orthorhombic LaY₂ScP₄ (Imma), -1.5% biaxial strain in the (001) plane by DFT (PBEsol) -> E_strained − E_unstrained 5.803 meV/atom, avg. in-plane stress (+ = tension) -2.790 GPa
trigonal Au₄In₃Sb₃ (P3m1), +2% biaxial strain in the (0001) plane by SevenNet-l3i5 (machine-learned potential) -> E_strained − E_unstrained 3.142 meV/atom, avg. in-plane stress (+ = tension) 1.049 GPa
RuZn7 (Fm-3m), -1% uniaxial strain along [001] by r2SCAN meta-GGA (remark: doubtful) -> E_strained − E_unstrained 0.555 meV/atom
monoclinic Pd₄AuIn (C2/m), -1.6% biaxial strain in the (001) plane by PET-OMAD-S (machine-learned potential) -> E_strained − E_unstrained 5.280 meV/atom, avg. in-plane stress (+ = tension) -3.355 GPa
LaY2O4 (Cmcm), +1.5% biaxial strain in the (001) plane, other dimensions held by HSE06 hybrid DFT -> E_strained − E_unstrained 7.194 meV/atom, avg. in-plane stress (+ = tension) 5.093 GPa
orthorhombic InAl₃P₃Sb (Pmm2), +1% uniaxial strain along [001] by r2SCAN meta-GGA -> E_strained − E_unstrained 0.556 meV/atom, σ_uniaxial (tensile > 0) 0.759 GPa
orthorhombic Ge₂N₂O (Cmc2₁), +3.38% shear strain between [100] and [010] by MACE-MPA-0+D3(BJ) (machine-learned potential) -> E_strained − E_unstrained 1.650 meV/atom, tangential stress 1.154 GPa
tetragonal Pb₃MgS₄ (P4/mmm), +3% biaxial strain in the (001) plane, other dimensions held by MACE-MPA-0 (machine-learned potential) -> E_strained − E_unstrained 16.15 meV/atom, avg. in-plane stress (+ = tension) 3.120 GPa
rhombohedral CoPtCu₅ (R3m), +2.4% biaxial strain in the (0001) plane by r2SCAN meta-GGA (remark: doubtful) -> E_strained − E_unstrained 15.44 meV/atom
tetragonal Y₄AuZn (P4/mmm), -1.2% biaxial strain in the (001) plane by MACE-MPA-0 (machine-learned potential) -> E_strained − E_unstrained 1.830 meV/atom, avg. in-plane stress (+ = tension) -0.902 GPa
rhombohedral Cd₅Zn₂S₆Se (R3m), -3% uniaxial strain along [0001] by PET-OMAD-S (machine-learned potential) -> E_strained − E_unstrained 4.970 meV/atom, σ_uniaxial (tensile > 0) -2.200 GPa
orthorhombic Ti₃HfC₄ (Cmmm), -3% biaxial strain in the (001) plane by GFN1-xTB (tight binding) -> E_strained − E_unstrained 27.89 meV/atom, avg. in-plane stress (+ = tension) -15.07 GPa
cubic Cr₃Co (Pm3̄n), +0.8% uniaxial strain along [001] by MEAM (force field) -> E_strained − E_unstrained 0.880 meV/atom, σ_uniaxial (tensile > 0) 2.848 GPa
monoclinic KCN₅O₂ (Cc), -1% biaxial strain in the (001) plane by PET-MAD-S 1.6 (machine-learned potential) -> E_strained − E_unstrained 0.125 meV/atom, avg. in-plane stress (+ = tension) -0.185 GPa
La2Sn2O7 (Fd-3m), +1.5% shear strain between [001] and [110] by DFT (PBEsol) -> E_strained − E_unstrained 0.843 meV/atom, tangential stress 1.312 GPa
monoclinic Ta₂WMo₆ (C2/m), +2% uniaxial strain along [001], other dimensions held by MACE-MPA-0 (machine-learned potential) -> E_strained − E_unstrained 9.497 meV/atom, σ_uniaxial (tensile > 0) 9.099 GPa